{"compound": "one rhodium atom incorporated substitutionally on the titanium sublattice 4.5 Å beneath the C49-TiSi2(021) surface terminated by silicon", "system": "a < c < b setting", "method": "RPBE on rescaled rev-vdW-DF2 geometries", "remark": "the same calculation in rev-vdW-DF2 missed its lab check on pure metals; the real surface would probably be partly covered by its own adatoms", "energy to replace one titanium atom with rhodium using the elemental solids as reservoirs [eV]": 1.58}